formula, space group, system, functional, remark, result
TaWMo₆, "P4/mmm, tetragonal", "neutral Ta-on-Mo antisite (site 3 of 3), 32-atom cell, chemical potentials of the pure elements", PET-MAD-S 1.6 (machine-learned potential), -, defect formation energy -0.13 eV
EuGa₂Al₂, "I4/mmm, tetragonal", "neutral Ga-on-Al antisite, 25-atom cell, chemical potentials of the pure elements", PET-OMat-S (machine-learned potential), -, defect formation energy 0.00 eV
ZrAuIn, "P6₃/mmc, hexagonal", -, r2SCAN, -, lattice constant a 4.816 Å; c lattice constant 6.107 Å; crystal density 10.91 g cm⁻³; ⟨dNN⟩ 2.872 Å; shortest nearest-neighbor distance 2.781 Å
HfZr₂Rh₂NiAl₃(010), "Amm2, orthorhombic", slab thickness = 12.1 Å, HSE06, -, WF 3.75 eV
Mo2SSe3, P3m1, "neutral Se-on-S antisite, 24-atom cell, from the pure elements", LDA, doubtful: it includes the strain energy of another functional's geometry, defect formation energy 0.52 eV
TaW₂B₄, "Immm, orthorhombic", -, HSE06, doubtful: it includes the strain energy of another functional's geometry, E_f -0.53 eV atom⁻¹
InGa₂Te₃, -, "neutral Ga-on-Te antisite (site 6 of 6) in a sheet, 36-atom cell, chemical potentials of the pure elements", HSE06, doubtful: it includes the strain energy of another functional's geometry, defect formation energy 2.93 eV
Ru₅Rh₂Al₇, "P2/m, monoclinic", "Fe substitutional on Rh, sublattice concentration 1/4", PBEsol, -, average DOS within approximately ±0.4 eV of the Fermi level 0.647 states/eV per atom; near-EF spin polarization -13.29 %; net spin magnetisation per cell 2.439 μB; highest spin magnetic moment among all atomic sites 2.000 μB
ZnPbSe₂, "P4/mmm, tetragonal", -, PBEsol, -, average DOS within approximately ±0.4 eV of the Fermi level 0.231 states/eV per atom; shear modulus (VRH average) 26.84 GPa; E_VRH 70.01 GPa; enthalpy of mixing ΔH_mix from the Fm3̄m end members PbSe and ZnSe 162.8 meV/atom; Poisson's ratio (Voigt–Reuss–Hill average) 0.304; polycrystalline P-wave velocity 3.566 km s⁻¹
Zn₃S₂Se(110), "Cmc2₁, orthorhombic", slab thickness = 7.6 Å, r2SCAN+SOC, -, theoretical minimum direct band gap 2.998 eV
rutile-type PdF2, P42/mnm, -, r2SCAN, -, average DOS within approximately ±0.2 eV of the Fermi level 0.853 states/eV per atom
ZrTeS4, C2/m, "sheet, 3 layers", LDA, -, theoretical bandgap energy 1.04 eV
ScSnO2, R-3m, -, r2SCAN, -, E_f -2.65 eV atom⁻¹
Ge₉C(100), "Imm2, orthorhombic", slab thickness = 3.8 Å, PBEsol, -, theoretical minimum direct band gap 0.830 eV
alpha-SrGeP₂O₈, -, -, DD-PBE0, -, theoretical largest energy gap near the Fermi level 8.507 eV; theoretical HOMO-LUMO gap 8.507 eV
Mg₃SnSe₄, "I4̄2m, tetragonal", "Pb substitutional on Sn, sublattice concentration 1/5", MS-B86bl, doubtful: it includes the strain energy of another functional's geometry, substitutional energy -0.45 eV
MgCd₂Sn₂Se₅, "R3m, rhombohedral", -, PBEsol, -, lattice constant a 4.050 Å; c lattice constant 49.70 Å; crystal density 6.218 g cm⁻³; ⟨dNN⟩ 2.843 Å; shortest nearest-neighbor distance 2.772 Å
Sr3V2AsO7, Cm, middle pair, PBEsol, -, net spin magnetisation per cell 2 μB; highest spin magnetic moment among all atomic sites 0.532 μB
C15 TiCo₂, "Fd3̄m, cubic", -, LDA, -, average DOS within approximately ±0.4 eV of the Fermi level 1.411 states/eV per atom
Sr₄Mg₂In₆Al₇Cd, "P4̄2m, tetragonal", two solute atoms far from each other, BLYP, -, average DOS within approximately ±0.4 eV of the Fermi level 0.296 states/eV per atom
CdBr₂, "P6₃mc, hexagonal", "two-dimensional crystal, layer number N = 1", LDA, -, cleavage energy 0.14 J/m^2
PdF₄, -, "(100)-oriented film, approximately 12 Å thick", vdW-DF3-opt2, doubtful: the gap is so narrow that the bands may be crossed or inverted, theoretical minimum direct band gap 0.052 eV
AuAl8, I4/mmm, "(001) surface, 8.0 Å film", LDA, -, WF 4.58 eV
La₂Y₂Zr₃O₁₂, "R3̄, rhombohedral", "Lu substitutional on La, sublattice concentration 1/4", PET-MAD-S 1.6 (machine-learned potential), -, substitutional energy 0.20 eV
RbSb(010), "P2₁/c, monoclinic", slab thickness = 17.9 Å, optPBE-vdW, doubtful: it includes the strain energy of another functional's geometry, E_surf 0.38 J/m^2
Ir2O2F3, -, "(001) film, about 11 Å thick (on the ordered crystal's own axes), with Br for the outermost F", PBEsol, doubtful, highest spin magnetic moment among all atomic sites 0.449 μB
Sr₃IrO₆, "P2₁/c, monoclinic", -, MS1, not the ground state, highest spin magnetic moment among all atomic sites 1.615 μB
HfRuPdGa, "I4̄m2, tetragonal", -, PET-OMAD-S (machine-learned potential), -, shear modulus (VRH average) 60.16 GPa; E_VRH 162.5 GPa; elastic stiffness constant C11 230.6 GPa; elastic stiffness constant C12 149.2 GPa; elastic stiffness constant C13 162.4 GPa; elastic stiffness constant C33 224.8 GPa
Hf3ZrTaS10, P3m1, "V substituting for Hf (site 2 of 3), 1 in 9", rVV10, -, average DOS within approximately ±0.4 eV of the Fermi level 0.249 states/eV per atom; near-EF spin polarization 31.28 %; net spin magnetisation per cell 1.204 μB; highest spin magnetic moment among all atomic sites 1.192 μB
Rb2LiRhBr6, P-3m1, "(11-20) surface, 14.5 Å film", r2SCAN, -, E_vac − E_CBM 4.50 eV
ordered PdIn₀.₇₅Al₀.₂₅(110), "P4/mmm, tetragonal", slab thickness = 11.1 Å, PBEsol, -, theoretical bandgap energy 0.00 eV
Ti₅Se₄(001), "I4/m, tetragonal", slab thickness = 3.4 Å, HSE06, doubtful: it includes the strain energy of another functional's geometry, E_surf 1.15 J/m^2